First-principles data

Crystal, Symmetry, System, Theory, Remark, E_vac − E_VBM [eV]
tetragonal Zr₂Ni₂GaBi(101), I4̄2d, "ZrBi-terminated, with Ni and ZrGa beneath, from the bulk band edges", DFT-HSE06, -, 4.35
scheelite-type sodium perrhenate(101), -, "O-terminated, with O, Re and O beneath, from the bulk band edges", DFT-HSE06, -, 10.14
orthorhombic ordered Sn₀.₂₅Ge₀.₇₅Te(010), Pmn2₁, "Ge-terminated, with SnTe₄ beneath, from the bulk band edges", r²SCAN+rVV10, -, 4.30
LTO La₂NiO₄(001), -, "terminated by half a plane of O, with O beneath, from the bulk band edges", DFT-HSE06, -, 5.57
chalcopyrite silver indium selenide(110), -, "AgInSe₂-terminated, with AgInSe₂ beneath, from the bulk band edges", DFT-HSE06, -, 5.95
Cu(OH)F, P21/c, "(010) surface, ending in CuF over OH, from the bulk band edges", r²SCAN+rVV10, -, 6.40
trigonal Rb₂PtC₂(213̄0), P3̄m1, "Rb-terminated, with PtC₂ beneath, from the bulk band edges", DFT-HSE06, -, 3.05
rhombohedral SiAsSe₃(0001), R3̄, "terminated by 3 Se, with Si beneath, from the bulk band edges", DFT-HSE06, -, 5.51
orthorhombic sodium triniobate(101), Ibam, "terminated by half a plane of O, with O beneath, from the bulk band edges", DFT-r2SCAN, -, 8.09
tetragonal Sr₂NdCu₂NbO₈(116), I4/mcm, "terminated by half a plane of O, with 2 O beneath, from the bulk band edges", DFT-r2SCAN, 4f levels left out, 5.40
tetragonal ordered Hg₀.₅Zn₀.₅S(001), P4̄m2, "terminated by half a plane of Hg, with S beneath, from the bulk band edges", DFT-HSE06, -, 5.93
VFe4AlSi2, R-3m, "(0001) surface, ending in half a plane of Fe over Al, from the bulk band edges", DFT-HSE06, -, 4.62